Simulation summary

## P in place of one Ru atom 2.3 Å below the Ru(10-11) surface
RPBE on rescaled rev-vdW-DF2 geometries results
remark: the same calculation in rev-vdW-DF2 missed its lab check on pure metals
P-on-Ru defect formation energy E_f (chemical potentials: gas-phase PH3 − 3/2 H2 for P, elemental solid for Ru): 0.66 eV
segregation energy ΔE_seg referenced to a like site 4.4 Å beneath the surface (negative values favour this site): 0.01 eV

## ordered AlSb0.125As0.875 (F-43m, #216), zirconium atom occupying an aluminum lattice site (Zr_Al), an ordered alloy, on the 16e site with 4 As neighbours at a mean 2.48 Å, with the pure elements as reservoirs
r2SCAN with HSE06 band edges results
remark: not checked against measurements
formation energy (E_F = E_g/2): 0.51 eV
favored charge state for the Fermi level at the gap center: 1 e

## gas-phase ligand-exchange reaction SnHCl3 + SiH4 → SnH2Cl2 + SiH3Cl
PBE0-D3(BJ)//ωB97X-D3(BJ) results
remark: not checked against measurements
activation enthalpy ΔH‡ at 298 K for the singlet pathway from isolated reactants: 126.4 kJ mol⁻¹

## decomposition of surface-bound AlHF to surface-bound AlH and fluorine adatom on Pt(111)
harmonic transition-state theory on RPBE//rev-vdW-DF2 results
remark: the saddle has no imaginary mode on a rigid slab
log10 k_f(200 °C) in s⁻¹: -6.5
log10 k_f(300 °C) in s⁻¹: -3.3
log10 k_f(400 °C) in s⁻¹: -1.0
log10 k_b (s⁻¹ per site, unit coverages) at 300 °C: 10.2

## the reaction Si2H6* → SiH3SiH2* + H* on Ni/Si-terminated NiSi(111) precovered with 1.9 dmap per nm², 1.54 nm² cell, dmap: 1-dimethylamino-2-propoxide
optB88-vdW//rev-vdW-DF2 results
remark: not checked against measurements; an adsorbed state may be short-lived; the layer rearranges into a lower form than its reference; the layer has a lower arrangement that the search missed
energy of reaction with all species adsorbed separately: -1.25 eV

## SiH3SiH2SiH2 adsorbed on Si-terminated C54-TiSi2(111) precovered with 10.3 CH3 per nm², 1.36 nm² cell
rev-vdW-DF2 results
remark: the surface itself rearranges; the layer rearranges into a higher form than its reference, and a lower one may exist; the layer has a lower arrangement that the search missed; may include a further rebuilding of the surface
net Bader charge of the adsorbate: -0.18 e
ΔΦ (after minus before adsorption): 0.39 eV
highest adsorbate normal-mode frequency (harmonic approximation): 2154 cm-1

## monoclinic HfO2 (P21/c), Sr on Hf's site next to Zr on Hf's site, charge -1, spin 1/2, about C1 symmetry, nucleus: O with 2 Hf at 2.03 to 2.10 Å, 1 O at 2.09 Å and 1 Sr at 2.37 Å, with the most spin
HSE06 results
site-projected net spin of p character (PAW sphere): 0.485 electrons

## non-crystalline In–Ga–Zn oxide with [In]:[Ga]:[Zn] = 3:1:1, O atom (neighbours In at 2.14 Å (which has 4 O), In at 2.21 Å (3 O), In at 2.23 Å (5 O), In at 2.28 Å (6 O); 3.11 Å from the defect) at an O vacancy with one H 2.2 Å away (charge 0; as H on metal; the missing O was bonded to 2 In and 1 Ga; the metals nearest to the vacant site are In at 1.7 Å, Ga at 1.9 Å, In at 2.9 Å, Zn at 3.2 Å and In at 3.4 Å)
r2SCAN results
remark: not checked against measurements; a learned potential made the glass; it may ionize in a larger cell; this form is never the stable one in HSE06
A_iso(¹⁷O): -44.2 MHz
principal ¹⁷O hyperfine coupling constant of smallest magnitude: -39.7 MHz
oxygen-17 principal hyperfine parameter A of intermediate magnitude: -39.9 MHz
largest-magnitude ¹⁷O A-tensor principal component: -52.9 MHz

## (110)-oriented BaTiO3/BaZrO3 perovskite superlattice, 3 and 1 cation planes in turn, stress-free, space group Pmm2, pseudocubic axes a ≤ b
PBEsol results
remark: not checked against measurements
site-averaged Ti polar displacement δ_a: 0.000 Å
b component of the average Ti polar displacement: 0.000 Å
mean Ti polar displacement along the c axis: 0.195 Å

## elementary step BH3* → BH2* + H* on I-covered Mo(110) with 6.2 preadsorbed I atoms per nm², 1.12 nm² cell
optB88-vdW//rev-vdW-DF2 results
remark: not checked against measurements
energy of reaction with all species adsorbed separately: -0.32 eV

## chlorine-passivated (2×1) reconstruction of the germanium (001) surface, outside the reaction site, reaction SiH3Cl(g) → SiH3* + Cl* (dissociative adsorption) at the two atoms of one dimer (bare Ge and bare Ge), 2.56 nm² cell
r2SCAN+rVV10 results
d(Si-Ge) of the new bond, product: 2.40 Å
d(Cl-Ge) of the new bond, product: 2.17 Å

## tetragonal (P42/nmc) Hf0.5Zr0.5O2 with Sr on 3.12% of the cation sites and W on 3.12% of the cation sites, stress-free, one quasi-random Hf15Zr15SrWO64 cell
PBEsol results
remark: not checked against measurements
mean optical dielectric constant: 5.37

## amorphous In-Ga-Zn oxide (In:Ga:Zn = 1:1:2), O atom (bonded to 2 In, 1 Ga and 1 Zn; 2.94 Å from the defect) at an O vacancy (charge +2; the missing O was bonded to 1 Ga and 3 Zn; nearest metals Zn at 2.2 Å, Zn at 2.3 Å, Zn at 2.3 Å, Ga at 2.7 Å and Zn at 3.2 Å)
HSE06 on r2SCAN geometries results
remark: such values missed their lab check; a learned potential made the glass
¹⁷O quadrupolar coupling constant C_Q: -3.40 MHz

## N on O's site near the interface of amorphous HfO2 on amorphous InGa3Zn2O8, 1.9 Å into the amorphous HfO2 from interface 1, at a site bonded to 3 Hf + 1 Zn
r2SCAN results
remark: one site in one model; shallow levels aren't counted; includes a wider rearrangement of the stack; a more oxidized form may be more stable
stable charge state at the VBM of amorphous InGa3Zn2O8: 5 e
thermodynamically stable charge state for E_F at the a-InGa3Zn2O8 CBM: 4 e

## an O vacancy near the interface of SiO2 on the polar faces of 4H-SiC (model 3), 2.7 Å into the amorphous SiO2 from interface 1, the Si face, (0001), of 4H-SiC against SiO2, at a site bonded to 2 Si
HSE06 results
remark: one site in one model; a metastable level; this method missed its lab check
(+1/0) charge transition level above the a-SiO2 VBM: 2.67 eV
E_CBM(a-SiO2) − ε(+1/0): 4.80 eV

## diamond (carbon), substitutional rhodium atom (Rh_C), net spin 0 μB at charge +1 and 1 μB at charge 0
r2SCAN results
remark: such values missed their lab check
0 K emission peak width (FWHM) for capture of a VBM hole by the 0 charge state: 0.25 eV

## GeSe2 in non-crystalline form, one CH4 molecule, at one cell's bottleneck, centred 2.13 Å from the nearest atom of the undisturbed glass, closest contact H to Se 2.56 Å
transition-state theory on r2SCAN+rVV10 results
remark: not checked against measurements; a learned potential made the glass; uncertain by an order of magnitude or more; a real film may be far more permeable
log10 of that cell's dilute-gas permeability in mol/(m s Pa) at 25 °C: -30.0
log10 of that cell's dilute-gas permeability in mol/(m s Pa) at 200 °C: -24.3
log10 of that cell's dilute-gas permeability in mol/(m s Pa) at 400 °C: -21.4

## non-crystalline In–Ga–Zn oxide with [In]:[Ga]:[Zn] = 1:4:1, Ga atom (bonded to 4 O; 3.41 Å from the defect) at interstitial H (charge +1; as a hydroxyl; nearest metals Ga at 2.4 Å, Ga at 2.4 Å, Ga at 2.8 Å, Zn at 3.0 Å and Ga at 3.1 Å)
r2SCAN results
remark: not checked against measurements; a learned potential made the glass; without the cell's charged background, about 0.2 eV higher per unit of positive charge; with the core hole its sign may differ
ΔE_B(Ga 1s, initial state) with respect to the pristine-film Ga average: 0.11 eV
initial-state Ga 1s core-level binding energy shift relative to the same atom in the defect-free structure: 0.05 eV

## structurally amorphous Co65Ti35, melt-quenched, begun with parallel moments
r2SCAN on PBEsol geometries results
remark: this functional tends to overestimate metals' moments; a learned potential made the glass
DOS at E_F: 0.86 states/(eV atom)

## interstitial Pd in amorphous Hf41Si11N48, relaxed from the largest voids, mean over sites
r2SCAN results
remark: a learned potential made the glass
Bader charge of Pd at the saddle point of the lowest-barrier hop: -0.73 e
atomic volume of Pd from Bader analysis, saddle point of the easiest hop: 22.6 Å3
magnetic moment of Pd at the saddle point of the lowest-barrier hop: 0 μ_B
NN distance of Pd (saddle point, lowest-barrier hop): 2.27 Å

## hexagonal La2O3 (P-3m1), F on O's site next to Ge on La's site, charge -1, spin 1/2, on the O site with 4 La at a mean 2.39 Å, about C1 symmetry, nucleus: La with 7 O at 2.35 to 2.81 Å, 3.9 Å from the atom with the most spin
DD-PBE0 on HSE06 geometries results
remark: this charge is never the stable one
spin density integrated over the atom's Voronoi cell: 0.005 electrons

## clean InN(000-1) 2x2, In adatom model, reaction InCH3(g) → InCH3* (adsorption of a growth species), 1.30 nm² cell
r2SCAN+rVV10 results
remark: not checked against measurements; a bond of the slab itself opens
E_ads (negative for exothermic adsorption): -3.58 eV

## amorphous In-Ga-Zn oxide (In:Ga:Zn = 2:1:3), O atom (bonded to 1 In, 1 Ga and 2 Zn; 3.60 Å from the defect) at an O vacancy (charge +2; the missing O was bonded to 1 In, 1 Ga and 2 Zn; nearest metals Zn at 2.1 Å, Zn at 2.3 Å, In at 2.4 Å, Ga at 2.4 Å and Zn at 3.3 Å)
r2SCAN results
remark: such values missed their lab check; a learned potential made the glass; the sign means little, as η is near 1
¹⁷O quadrupolar coupling constant C_Q: 1.83 MHz
asymmetry parameter η of the electric field gradient tensor: 0.93

## Sc- and H-doped o-HfO2 (Pca2₁), Sc on 6.25% of cation sites and H on 3.12% of anion sites, stress-free, one quasi-random Hf30Sc2O62H2 cell, uniform polarization reversal through the tetragonal structure
PBEsol results
remark: not checked against measurements
barrier height for polarization switching: 73.9 meV per formula unit
reaction energy of polarization switching, E_final − E_initial, without dopant rearrangement: 5.7 meV per formula unit
c-axis spontaneous polarization, half the polarization change on switching: 51.9 μC/cm²